Zr2ZnC (space group P63/mmc) | PBEsol | net magnetization 0.00 Bohr magnetons per atom
SnFe$_7$N$_2$ (space group I$\bar{4}$2m) | r2SCAN (remark: the magnetic order is undecided) | largest atom-resolved magnetic moment 3.10 Bohr magnetons | spontaneous magnetization 0.00 T | absolute spin polarisation at the Fermi level 0.0 % | lowest energy among non-FM spin configurations, referenced to FM -8 meV per magnetic atom
HgBi$_2$Te$_4$ (space group R$\bar{3}$m) | optB88-vdW | mean atomic volume 33.6 A^3/atom
NaBeBN2 (space group Ima2) | r2SCAN | density ρ 2.31 g/cm³ | formation energy with respect to competing phases 41 meV/atom | E$_{coh}$ 5.12 eV atom⁻¹
LiRuCuSi (space group R-3m) | r2SCAN | mean atomic volume 11.7 A^3/atom
Be$_4$ZnS$_5$ (space group I$\bar{4}$), temperature: 300, bands: hse06, carriers: holes, doping: 19 | perturbation theory (r²SCAN) | electronic relative permittivity ε$_{el}$ provided to AMSET 5.1
ScHTe (space group P$\bar{6}$m2) | r2SCAN | mean atomic volume 16.7 A^3/atom
HfNa$_2$F$_6$ (space group P321) | HSE06 | computed smallest direct band-gap energy E$_g$,dir 9.61 eV
PdMgAs (space group F$\bar{4}$3m) | PBEsol | E$_{form}$ -0.56 eV atom⁻¹
CaLi$_2$F$_4$ (space group I4/mmm) | r2SCAN | net magnetization 0.00 Bohr magnetons per atom
ZnPd$_2$Li (space group Fm$\bar{3}$m) | r2SCAN | ρ$_{ph}$(300 K) along the best-conducting direction (r2SCAN) 3.67 μΩ cm | ratio of the largest to the smallest principal resistivity calculated with r2SCAN 1 | ρ$_{ph}$(77 K) from Ziman's formula with r2SCAN 0.61 μΩ cm | temperature coefficient of resistivity (TCR) due to electron-phonon scattering at 300 K, calculated with r2SCAN 0.369 % per K | Drude momentum relaxation time at T = 300 K calculated with r²SCAN 32.7 fs | Drude plasma frequency calculated with r2SCAN 6.39 eV
K3Ta3O6(BO3)2 (space group P-62m) | r²SCAN+rVV10 | density ρ 5.58 g/cm³ | formation energy with respect to competing phases -2 meV/atom | E$_{coh}$ 6.63 eV atom⁻¹ [experiment: density 5.61 g/cm³ (single crystal, measured density)]